Ba10NbNiO30Ti8 [I4/mmm] by r2SCAN+U → magnitude of the Nb quadrupole coupling constant 16.2 MHz, highest-frequency Nb NQR line 2.70 MHz
PtSc2Si [P21/m] by r²SCAN → first-neighbor distance r(Pt–Si) 2.59 Å, first-neighbor distance r(Sc–Pt) 2.77 Å